Simulation summary

CCSD(T)//ωB97X-D3(BJ) gives the reaction WO₂Cl₂ + HN(CH₃)₂ → WO₂(N(CH₃)₂)Cl + HCl in the gas phase (remark: the same calculation in ωB97M-V missed its lab check on activation energies; its basis overbinds saddles with such heavy atoms, so the barrier is probably too low) a ΔH‡(298 K) relative to separated reactants on the singlet surface of 30.2 kJ mol⁻¹.
DFT (r2SCAN) predicts that a free-standing 3.08 nm thick (100) film of TaN (space group Fm-3m) (14 atomic layers, 300 K, current along [011], by projection on atomic spheres) (remark: partly reconstructed from the ideal cut) has a G_layer/G_total (ballistic, layer 1 from the top, Ta/N) of 6.7 %, a G_layer/G_total (ballistic, layer 2 from the top, Ta/N) of 7.2 %, a G_layer/G_total (ballistic, layer 3 from the top, Ta/N) of 7.4 %, a G_layer/G_total (ballistic, layer 4 from the top, Ta/N) of 7.1 %, a G_layer/G_total (ballistic, layer 5 from the top, Ta/N) of 7.3 % and a G_layer/G_total (ballistic, layer 6 from the top, Ta/N) of 7.2 %.
harmonic transition-state theory on optB88-vdW//rev-vdW-DF2 gives cleavage of WO₂Cl₂* into WO₂Cl* + Cl* on a tetragonal WSi₂(112) slab terminated by Si and pre-covered by 4.8 CH₃ per nm² (1.24 nm² cell) (remark: the same calculation in rev-vdW-DF2 missed its lab check on clean surfaces' barriers; the surface itself rearranges; the layer rearranges into a higher form than its reference, and a lower one may exist; the barrier may be far too high, as the path may not begin at the reactant's lowest pose; the saddle has no imaginary mode on a rigid slab; may be too fast, as any rise to the separated fragments isn't counted) a log10 of the forward rate constant in s⁻¹ at 200 °C of 1.7, a log10 of the forward rate constant in s⁻¹ at 300 °C of 3.6 and a log10 of the forward rate constant in s⁻¹ at 400 °C of 5.0.
r2SCAN+rVV10 gives a surface Hf atom (bonded to 6 O, and to O of the adsorbate; 3.1 Å below the adsorbate-free surface's top heavy atom) beside reacted BuPO3H2 (split into C4H10O3P (on Hf) and H (on O)) on a-HfO₂ (6.7 OH/nm²) (coverage 0.42 per nm²) (remark: one small patch, and a learned potential made the glass; other products may be lower) a minimum Hf–O bond length of 2.06 Å, a longest Hf-O bond distance of 2.28 Å and a length of the Hf-O bond to the adsorbed species of 2.06 Å.
PBEsol ΔSCF on r2SCAN+rVV10 geometries gives a surface Zr atom (bonded to 6 O, and to N of the adsorbate; 1.3 Å below the adsorbate-free surface's top heavy atom) beside the adsorbed product of the step O-H* + O-Zr(NMe2)3* → (O)2Zr(NMe2)2* + HNMe2 (earlier: Zr(NMe2)4 binds at O-H and loses NMe2 as HNMe2) on hydroxylated monoclinic ZrO2(-111), with 4.5 bridging OH per nm² (coverage 0.75 per nm²) (remark: its lab check passed, but had no case like this; the product may have lower forms; less sure for a transition metal in a compound) a Zr 3d5/2 core-level shift with respect to the substrate line of -0.11 eV.
hybrid DFT (HSE06) predicts that the Al_Ga–Mg_Ga pair in monoclinic gallia (in its lowest form at each charge) (remark: the supercell may bias an open shell's anisotropy; not checked against measurements) has a biaxial strain coefficient of the formation energy, (001) plane, tensile strain positive, charge state q = 0 of -8 meV/% and a formation energy change per unit tensile strain under [100] uniaxial stress, defect charge 0 of 0 meV/%.
PBEsol ΔSCF on r2SCAN+rVV10 geometries gives a Cl atom (in Cl3V; bonded to V) of the adsorbed product of the step O-H* + VCl4 → O-VCl3* + HCl on α-cristobalite SiO2(101) with 4.9 single silanols per nm² (coverage 0.61 per nm²) (remark: not checked against measurements; the product may have lower forms) a ΔBE(Cl 2p3/2) vs. Cl bonded to H in HCl(g) of -3.19 eV.
one-shot HSE06 on r2SCAN+rVV10 orbitals and geometries predicts that a slab model of the orthorhombic Pca21 ZrO₂ (111) surface (free-standing, 6 cation layers) (polar axis c, 1×2 cell, with 2 × (OH⁻ added on the positive face and H⁺ added on the negative face), doped with 2 Al for Zr and 1 O vacancy per 92 Å² cell, dopants in the middle layers) (remark: not checked against measurements) has a solution energy relative to corundum and monoclinic ZrO₂ of 1.613 eV per Al.
PBEsol on HSE06 geometries predicts that the As_Si–F_C pair in 4H-carborundum (space group P6₃mc) (4H polytype, charge +1, spin 1/2, on the hexagonal site of Si and the quasi-cubic site of C, about C1 symmetry, nucleus: As with 3 C at 1.96 to 2.00 Å, part of the defect, 3.16 Å from the atom with the most spin) (remark: the isotropic part lacks core polarization; in a test radical the isotropic part was over 25% off the all-electron value) has a ⁷⁵As isotropic hfcc of 861 MHz and an axial hyperfine interaction parameter b for ⁷⁵As (where A∥ = a + 2b) of 20.0 MHz.
binary-encounter-Bethe (BEB) theory on G0W0 levels//ωB97X-D3(BJ) gives gaseous TaCl5(py) (name: pentachloro(pyridine)tantalum) (remark: not checked against measurements) a maximum total ionisation cross section by electron impact of 35.0 Å² and an electron energy at the ionization cross section maximum of 70 eV.
hybrid DFT (HSE06) predicts that a Siᵢ center in orthorhombic antimony(III) sulfide (remark: a lower state may be missing; this method missed its lab check) has a (4+/2+) thermodynamic transition level above the valence band edge of 0.84 eV, a (4+/2+) thermodynamic transition level below the conduction band edge of 1.00 eV, a (2+/0) thermodynamic transition level above the valence band edge of 1.47 eV and a (2+/0) thermodynamic transition level below the conduction band edge of 0.37 eV.
RPBE//r2SCAN+rVV10 predicts that the reaction GaCl2* → GaCl* + Cl* (decomposition of an adsorbed fragment; the group's Cl moves to a surface In atom that is three or more bonds from its site, and its Ga atom bonds to a surface N atom that is two bonds from its site) at two bonded surface atoms (In-H and N-GaCl2) on otherwise clean (101̄0)-oriented InN surface (1.61 nm² cell) (remark: not checked against measurements; the initial surface has a lower form; the surface rearranged as it relaxed) has an energy change of the reaction of -0.46 eV.